DFT results

Task: estimate the WC result for PtPdZr4Si4 (C2/m, No. 12) (remark: doubtful: it includes the strain energy of another functional's geometry).
Answer: energy of mixing ΔE_mix (reference states: Zr2PtSi2 and Zr2PdSi2, both in space group Immm) -1.385 meV atom⁻¹